DFT results

## monoclinic HfO2 (P21/c), interstitial H next to interstitial N, net spin 1 μB at charge +1 and 0 μB at charge 0, in a metastable form at charge 0
HSE06 results
remark: one charge is never the lowest (negative U); such energies were too low in their lab check
vertical optical emission energy, conduction band to defect, charge +1 before capture: 2.08 eV
vertical excitation energy from the defect level to the CBM, initial charge state 0: 4.99 eV